First-principles data

molybdenum phosphide (MoP) (P3m1), La$_\text{Mo}$, site fraction 1/18 by r2SCAN → a-axis lattice constant 3.284 Å, c lattice constant 3.212 Å, average distance from the dopant site to its 6 nearest neighbors 2.670 Å, relative variation of the volume per atom 4.035 %
Ga3TeSeS (Cm), sheet, 1 layer by PBEsol+D3(BJ) (remark: doubtful) → ionization potential (IP) 5.25 eV
AgAl$_7$La$_2$ (P$\bar{4}$m2) by BLYP → electronic DOS in a window of about ±0.4 eV centered on the Fermi energy 0.400 states/eV per atom
As$_2$Ba$_3$Ca$_3$P$_4$ (P$\bar{6}$2m), neutral V$_\text{Ba}$, 36 atoms per supercell, pure elements as reference by PBEsol+D3(BJ) (remark: doubtful: it includes the strain energy of another functional's geometry) → formation enthalpy 4.67 eV